DFT results

fluorine-passivated wurtzite ZnO(10-10) with 11.9 fluorine atoms per nm², ligand transfer F* + SiCl4 → Cl* + SiFCl3, which hands Cl to a top Zn atom (originally bonded to 4 F and 1 O), A = 1.34 nm² per surface cell by ωB97M-V//r2SCAN+rVV10 (remark: r2SCAN+rVV10 missed its lab check on barriers; the surface is metastable, as it has a lower form) => activation barrier (from the adsorbed state) 0.60 eV, transition-state energy (relative to the separated reactants) 0.06 eV, reverse barrier (from the adsorbed products) 1.56 eV, overall barrier (largest rise from any state to a later one, desorption included) 0.60 eV
free pair of neutral neon and lutetium atoms, vs. Ecm, classical scattering on the repulsive part of V(r), lowest state found by scalar-relativistic r2SCAN (remark: not checked against measurements) => momentum-transfer cross section (at 100 eV) 3.25 Å², momentum-transfer cross section (at 300 eV) 1.91 Å², momentum-transfer cross section (at 1000 eV) 1.01 Å², momentum-transfer cross section (at 3000 eV) 0.500 Å²
β-silicon nitride, substitutional Bi on the Si site (Bi_{Si}), charge -1, atom: N with 2 Si at 1.62 Å, 1.8 Å from the defect by HSE06 ΔSCF on r2SCAN geometries (remark: such values missed their lab check) => core-level N 1s binding-energy shift (relative to the same site in the perfect crystal) -3.12 eV, core-level N 1s binding-energy shift (relative to the mean over N's sites in the perfect crystal) -3.43 eV
H-covered Si0.75Ge0.25(001)-2×1, strained to the lattice of Si (−1.0%), reaction H* + H* → H2(g) (recombinative desorption) at the two atoms of one dimer (Ge-H and Ge-H), 2.36 nm² cell by transition-state theory on ωB97M-V//r2SCAN+rVV10 (remark: r2SCAN+rVV10 missed its lab check on barriers; one random arrangement of the alloy) => log10 of the rate constant of crossing the barrier in s⁻¹ (400 °C) -5.0, log10 of the rate constant of crossing the barrier in s⁻¹ (600 °C) -0.7, log10 of the rate constant of crossing the barrier in s⁻¹ (800 °C) 2.0, log10 of the rate constant of crossing the barrier in s⁻¹ (1000 °C) 3.8
Ca2AgSi3 (Fmmm), structure optimized with r2SCAN, axes chosen so that c > b > a by PBEsol + Boltzmann transport with a constant mean free path (remark: not checked against measurements) => transverse orbital magnetoresistance Δρ/ρ (averaged over three axes, with field times mean free path at 100 T nm) 0.86 %, transverse orbital magnetoresistance Δρ/ρ (averaged over three axes, with field times mean free path at 1000 T nm) 34 %, longitudinal orbital magnetoresistance Δρ/ρ (averaged over three axes, with field times mean free path at 100 T nm) 0.18 %, longitudinal orbital magnetoresistance Δρ/ρ (averaged over three axes, with field times mean free path at 1000 T nm) 3.0 %
clean (110) facet of Mo, bis(ethylcyclopentadienyl)ruthenium adsorbed on a full inhibitor layer of 3-hexyne (bound by hexyne → C6H9* + ½ H2; 3.3 per nm²), slab cell with a surface area of 1.54 nm² by rev-vdW-DF2//r2SCAN+rVV10 (remark: not checked against measurements) => molecular adsorption energy (negative if bound) -0.70 eV
gas-phase reaction GeMe4 + H2O → GeMe3(OH) + CH4 by ωB97M(2)//PBE0-D3(BJ) (remark: not checked against measurements) => reaction enthalpy at 298 K -54.6 kJ/mol
a free-standing (110) film of 6 cation layers cut from tetragonal (P42/nmc) HfO2, indexed on a 3.6 × 3.6 × 5.2 Å cell, 2×1 cell, bare, held to its symmetry by r2SCAN+rVV10 (remark: the same calculation in HSE06 missed its lab check; keeps its phase only while its symmetry is held; the k-mesh can miss a band edge) => ionisation energy (from the bulk band edge, mean of both faces) 8.30 eV